r2SCAN+rVV10//rev-vdW-DF2 gives SiH₂I₂* → SiHI₂* + H* on NiSi(111) (Ni/Si-terminated) with 1.9 nm⁻² of preadsorbed acetylacetonate (1.54 nm² cell, acac: acetylacetonate) (remark: the same calculation in rev-vdW-DF2 missed its lab check on clean surfaces' barriers; a lower path may have been missed; the saddle is mainly another motion than the bond's breaking) an activation barrier from the adsorbed reactant of 0.11 eV, a reverse activation barrier from the separately adsorbed products of 1.36 eV and an energy of the transition state relative to the gas-phase reactant of -0.56 eV.
rev-vdW-DF2 predicts that the transfer of SiCl₂ from adsorbed cyclo[C(CH₂CH₃)(SiCl₂)CHCHCHCH] to the (Co,Si)-terminated (110) face of CoSi₂ to leave an adsorbed EtCp ligand (remark: this method missed its lab check) has an activation barrier from the adsorbed reactant of 0.72 eV.
RPBE//rev-vdW-DF2 predicts that CH₃CH₂I* → CH₂CH₂I* + H* on Mo(110) precovered with 1.8 CH₂CHCHCH₂/nm² (in-plane cell area 1.12 nm²) (remark: the layer has a lower arrangement that the search missed; the saddle is mainly another motion than the bond's breaking; further bonds break past the saddle) has an activation barrier from the adsorbed reactant of 0.27 eV.
r2SCAN+rVV10//rev-vdW-DF2 gives the splitting of surface-bound N₂H₄ into surface-bound NH₂NH and H on the rhodium (211) surface already carrying 1.7 ethylcyclopentadienyl ligands per square nanometer (in-plane cell area 1.78 nm²) (remark: the same calculation in rev-vdW-DF2 missed its lab check on clean surfaces' barriers; the slab's lower magnetic state isn't used) an activation barrier from the adsorbed reactant of 0.70 eV and a reverse activation barrier from the separately adsorbed products of 1.13 eV.
rev-vdW-DF2 gives the elementary step H₂O* → OH* + H* on the Si-terminated (210) surface of HfSi (cell with b < c < a) (remark: this method missed its lab check) an activation barrier from the adsorbed reactant of 0.57 eV and an energy of the transition state relative to the gas-phase reactant of -0.40 eV.
RPBE//rev-vdW-DF2 gives the reaction chd* → cyclo[CH2CHCHCHCHCH]* + H* on Ir(111) precovered with 1.9 (MeCp) per nm² (1.61 nm² cell, chd: 1,3-cyclohexadiene) an activation barrier from the adsorbed reactant of 0.81 eV.
RPBE//rev-vdW-DF2 predicts that the surface reaction CHNH_ads → CNH_ads + H_ads on single-crystal Pt(111) has an activation barrier from the adsorbed reactant of 1.09 eV.
r2SCAN+rVV10//rev-vdW-DF2 predicts that the reaction Al(CH3CH(CH2)CH3)2(N(CH3)2)* → Al(CH3CH(CH2)CH3)2* + N(CH3)2* on Al-terminated D023-ZrAl3(110) (remark: the same calculation in rev-vdW-DF2 missed its lab check) has an activation barrier from the adsorbed reactant of 0.48 eV and an energy of the transition state relative to the gas-phase reactant of -1.66 eV.
optB88-vdW//rev-vdW-DF2 gives the elementary step SiH₄* → SiH₃* + H* on TaSi₂(101̄2) (Si termination) with N(CH₃)₂ pre-adsorbed at 3.9 per nm² (in-plane cell area 1.53 nm²) (remark: the same calculation in rev-vdW-DF2 missed its lab check on clean surfaces' barriers; the layer rearranges into a higher form than its reference, and a lower one may exist) an activation barrier from the adsorbed reactant of 0.07 eV, an energy of the transition state relative to the gas-phase reactant of -0.05 eV and an energy of the transition state less that on the clean surface, both relative to the gas of 0.53 eV.
optB88-vdW//rev-vdW-DF2 gives AlH₃(N(CH₃)₃)* → AlH₃* + N(CH₃)₃* on Ru(0001) precovered with 9.8 O per nm² (in-plane cell area 1.02 nm²) (remark: the same calculation in rev-vdW-DF2 missed its lab check on clean surfaces' barriers; it may split as it lands; the barrier may be too high, as the path starts above the reactants' lowest state) an activation barrier from the adsorbed reactant of 1.53 eV.
RPBE//rev-vdW-DF2 gives the loss of one I atom from adsorbed SiFI₂ to the Si/Ti-terminated Ti₅Si₃(0001) surface, leaving SiFI* and I* (remark: the program warned about an electronic state; the barrier may be far too high, as the path may not begin at the reactant's lowest pose) an activation barrier from the adsorbed reactant of 0.62 eV.
RPBE//rev-vdW-DF2 predicts that the reaction of adsorbed Hf(NH₂)Cl₂ to give adsorbed Hf(HCl)(NH)Cl on a slab of HfN(100) terminated by Hf/N (remark: the path's real top is probably higher; only an estimate, as no saddle converged) has an activation barrier from the adsorbed reactant of 1.95 eV.
r2SCAN+rVV10//rev-vdW-DF2 gives the reaction ScI* → Sc* + I* on Sc/Si-terminated ScSi(010) (axes c < a < b) (remark: the same calculation in rev-vdW-DF2 missed its lab check) an activation barrier from the adsorbed reactant of 0.74 eV.
RPBE//rev-vdW-DF2 gives the reaction Si2Cl6* → 2 SiCl3* on Si-terminated IrSi(011) (axes b < a < c) precovered with 5.1 F per nm² (in-plane cell area 1.57 nm²) (remark: only an estimate, as no saddle converged; the reactant is unbound in this method, so this means little) an activation barrier from the adsorbed reactant of 2.99 eV.
RPBE//rev-vdW-DF2 predicts that the reaction AlH3(N(CH3)3)* → AlH2(N(CH3)3)* + H* on Al-terminated γ-TiAl(110) precovered with 7.3 Br per nm² (in-plane cell area 1.37 nm²) (remark: the surface itself rearranges; the layer rearranges into a lower form than its reference; an adsorbed state may be short-lived; it may split as it lands; the layer has a lower arrangement that the search missed; counts from the reactant's rearranged layer; the top may be too high, as its layer is in a higher form than the reactant's; may include a further rebuilding of the surface) has an activation barrier from the adsorbed reactant of 0.31 eV.
RPBE//rev-vdW-DF2 predicts that H atom transfer from adsorbed CHCHNH₂ to the Al-terminated Ni₂Al₃(101̄1) surface, leaving CHCHNH* has an activation barrier from the adsorbed reactant of 0.81 eV.
optB88-vdW//rev-vdW-DF2 gives the reaction TaCp2(NH)* → TaCp2N* + H* on N-terminated ε-TaN(10-11) (remark: the same calculation in rev-vdW-DF2 missed its lab check) an activation barrier from the adsorbed reactant of 1.46 eV.
RPBE//rev-vdW-DF2 predicts that the reaction Al(iPr-amd)Cl* → AlCl* + iPr-amd* on Al-terminated NiAl(100) (iPr-amd: N,N'-diisopropylacetamidinate) (remark: DFT didn't follow the whole path) has an activation barrier from the adsorbed reactant of 0.92 eV.
optB88-vdW//rev-vdW-DF2 predicts that Mo(N(CH₃)₂)3(ad) → Mo(N(CH₃)₂)2(ad) + N(CH₃)₂(ad) on Mo₅Si₃(110) (Si-terminated) (remark: the same calculation in rev-vdW-DF2 missed its lab check) has an activation barrier from the adsorbed reactant of 0.00 eV.
optB88-vdW//rev-vdW-DF2 gives the reaction SiBrI3* → SiBrI2* + I* on Mo/Si-terminated tetragonal MoSi2(110) (remark: the same calculation in rev-vdW-DF2 missed its lab check; the barrier may be too low, as DFT didn't follow the whole path) an activation barrier from the adsorbed reactant of 0.29 eV and an energy of the transition state relative to the gas-phase reactant of -2.90 eV.
rev-vdW-DF2 gives the loss of one H atom from adsorbed CH₂NC to the Al/Ru-terminated RuAl(110) surface, leaving CHNC* and H* (remark: this method missed its lab check; the barrier may be far too high, as the path may not begin at the reactant's lowest pose) an activation barrier from the adsorbed reactant of 0.51 eV.
rev-vdW-DF2 predicts that Si₂H₆* dissociation to SiH₃SiH₂* + H* on the (112) face of Si-terminated tetragonal WSi₂ carrying 4.8 CH₃ per nm² (in-plane cell area 1.24 nm²) (remark: this method missed its lab check on clean surfaces' barriers) has an activation barrier from the adsorbed reactant of 0.73 eV, an energy of the transition state relative to the gas-phase reactant of 0.49 eV and an energy of the transition state less that on the clean surface, both relative to the gas of 0.60 eV.
optB88-vdW//rev-vdW-DF2 predicts that the reaction Al(N(CH3)2)2I* → Al(N(CH3)2)2* + I* on Al/Cu-terminated θ-CuAl2(101) (remark: the same calculation in rev-vdW-DF2 missed its lab check) has an activation barrier from the adsorbed reactant of 0.56 eV and an energy of the transition state relative to the gas-phase reactant of -2.04 eV.
rev-vdW-DF2 gives the reaction Mo(NH)(PF3)* → Mo(PF3)* + NH* on Mo/N-terminated β-Mo2N(001) (remark: this method missed its lab check; close to its periodic image, so may depend on the cell's size; only an estimate, as no saddle converged; the top lies below the separated reactants or products) an activation barrier from the adsorbed reactant of 0.24 eV.